Calculated properties

Si, Zn in an interstitial position (Zn_i), charge +1, 1 unpaired electron / PBEsol / nearest-neighbor Zn–Si distance (4 Si atoms): 2.46 Å / radial force constant kr between Zn and each of its 4 nearest Si neighbours: 3.9 eV/Å² / d(Zn–Si) for the 5th–10th nearest Si atoms: 2.75 Å / k_stretch(Zn–Si) for the 5th–10th nearest Si: 1.4 eV/Å²